Simulation summary

At the r2SCAN+rVV10 level, a ZnSiSb$_{2}$(101) slab (I$\bar{4}$2d, #122) (top layer a half layer of Sb, then Zn, Sb and Si, from the bulk band edges) shows an ionization potential (IP) of 4.42 eV.
At the r2SCAN level, a Hf$_{2}$Ru$_{3}$Sb$_{2}$(01$\bar{1}$2) slab (R3m, #160) (top layer 2 Sb, then 2 Ru, from the bulk band edges) shows an ionization potential (IP) of 4.53 eV.
At the r2SCAN level, a BiMg$_{2}$VO$_{6}$(010) slab (Cmcm, #63) (top layer 2 O, then V, from the bulk band edges) shows an ionization potential (IP) of 8.60 eV.
At the HSE06 level, a Ca$_{2}$MnTa$_{2}$O$_{8}$(001) slab (C2/c, #15) (top layer a half layer of O, then a half layer of O, a half layer of O and O, from the bulk band edges) shows an ionization potential (IP) of 6.49 eV.
At the HSE06 level, the (10-12) surface of Sr6GaN5 (P63/mcm) (ending in Sr over N, from the bulk band edges) shows an ionization potential (IP) of 2.60 eV.
At the HSE06 level, a MnCr$_{2}$O$_{4}$(100) slab (Fd$\bar{3}$m, #227) (top layer a half layer of Mn, then 2 O, from the bulk band edges) shows an ionization potential (IP) of 5.44 eV.
According to HSE06, the (111) surface of antiferroelectric NaCN (Pmmn) (ending in C over Na, from the bulk band edges) has an ionization potential (IP) of 7.85 eV.
According to HSE06, a Bi$_{2}$Al$_{4}$O$_{9}$(010) slab (Pbam, #55) (top layer Bi (out of BiAl), then 2 O, Al (out of BiAl), O, O, Al$_{2}$O, O, O, BiAl, 2 O, 2 O, BiAl and O, from the bulk band edges) has an ionization potential (IP) of 6.38 eV.
According to HSE06, a SrMg$_{2}$P$_{2}$(0001) slab (P$\bar{3}$m1, #164) (top layer Mg, then P, from the bulk band edges) has an ionization potential (IP) of 4.18 eV.
According to r2SCAN+rVV10, a RbSn$_{2}$Br$_{5}$(001) slab (I4/mcm, #140) (top layer a half layer of Sn$_{2}$Br, then 2 Br, from the bulk band edges) has an ionization potential (IP) of 6.07 eV.
At the HSE06 level, a Ba$_{2}$CaIn$_{2}$P$_{4}$(100) slab (C2/m, #12) (top layer P, then In, from the bulk band edges) shows an ionization potential (IP) of 5.02 eV.
At the HSE06 level, a SrTi(BO$_{3}$)$_{2}$(10$\bar{1}$4) slab (R$\bar{3}$, #148) (top layer O, then O and B, from the bulk band edges) shows an ionization potential (IP) of 7.92 eV.